ordered Ba0.25Sr0.75SnO3 (space group P4/mmm) by WC (remark: doubtful: it includes the strain energy of another functional's geometry) => formation energy -2.29 eV/atom
rubidium gold silver selenide (Rb2AuAgSe2) (space group C2/m) by PET-OMAD-S (machine-learned potential) => formation energy -0.65 eV/atom
TaAu intermetallic (space group P4/nmm) by SCAN (remark: doubtful: it includes the strain energy of another functional's geometry) => formation energy -0.18 eV/atom
MgCuPdAu (space group Pmmm) by LDA => formation energy -0.48 eV/atom
Nb2Ni3Co intermetallic (space group R-3m) by AM05 (remark: doubtful: it includes the strain energy of another functional's geometry) => formation energy -0.20 eV/atom
LaScIr intermetallic (space group P4/nmm) by rSCAN => formation energy -0.80 eV/atom
chalcopyrite zinc germanium phosphide by GGA-PBEsol => formation energy -0.21 eV/atom; vs measured: formation enthalpy = -96.7 kJ/mol, or -0.251 eV/atom
Hf2SiS6 (space group P-31m) by r²SCAN+rVV10 => formation energy -1.40 eV/atom
TaCu2 intermetallic (space group Fmmm) by r²SCAN => formation energy 0.11 eV/atom
Zn3Pb3Se5Te (space group P3m1) by LDA (remark: doubtful: it includes the strain energy of another functional's geometry) => formation energy -0.35 eV/atom
Hf2NbAs (space group P4/mmm) by RPA@r²SCAN => formation energy -0.50 eV/atom
Ti3Ge5As (space group C2) by optPBE-vdW => formation energy -0.39 eV/atom
LaW2Si2C (space group P4/mmm) by PET-OMAD-S (machine-learned potential) => formation energy -0.41 eV/atom
Ga2Al2PBi3 (space group R3m) by LDA => formation energy -0.02 eV/atom
lithium calcium yttrium fluoride (LiCaYF6) (space group P3) by WC => formation energy -3.80 eV/atom
CaLa2Ru intermetallic (space group R-3m) by r²SCAN => formation energy -0.16 eV/atom
lead cadmium tin telluride (PbCdSn2Te4) (space group C2/m) by GGA-PBEsol => formation energy -0.29 eV/atom
CoCuTi2 intermetallic (space group Imm2) by MACE-MPA-0 (machine-learned potential) => formation energy -0.14 eV/atom
indium zirconium telluride (InZrTe) (space group P4/nmm) by LDA (remark: doubtful: it includes the strain energy of another functional's geometry) => formation energy -0.31 eV/atom
calcium cadmium oxide (Ca2CdO3) (space group Immm) by HSE06 (remark: doubtful: it includes the strain energy of another functional's geometry) => formation energy -2.08 eV/atom
ordered Ba0.5Ca0.5ZnAl (space group P-3m1) by GGA-PBEsol => formation energy -0.25 eV/atom
ZrAg2Au intermetallic (space group I4/mmm) by HSE06 => formation energy -0.13 eV/atom
gold aluminum sulfide (AuAlS2) (space group I-42d) by r²SCAN => formation energy -0.73 eV/atom
ordered K1.5Rb0.5GeAs2 (space group Cm) by vdW-DF2 => formation energy -0.45 eV/atom
Zn5S2Se2Te (space group I-4m2) by r²SCAN+D3(BJ) => formation energy -0.82 eV/atom
RhAsS (space group Pca21) by PET-MAD-S 1.6 (machine-learned potential) => formation energy -0.75 eV/atom
lanthanum copper phosphide (LaCu2P2) (space group P-3m1) by GGA-PBEsol => formation energy -0.73 eV/atom
strontium magnesium copper germanide (SrMgCu2Ge2) (space group P-3m1) by MS0 (remark: doubtful: it includes the strain energy of another functional's geometry) => formation energy -0.37 eV/atom
Nb3WC2N2 (space group Pmm2) by mBEEF (remark: doubtful: it includes the strain energy of another functional's geometry) => formation energy -0.55 eV/atom
NaBa2SbO (space group P4/mmm) by MACE-MPA-0+D3(BJ) (machine-learned potential) => formation energy -1.59 eV/atom
InGa2N2As (space group Imm2) by GGA-PBEsol => formation energy -0.20 eV/atom
strontium titanium carbide (SrTi2C2) (space group I4/mmm) by GGA-PBEsol => formation energy -0.23 eV/atom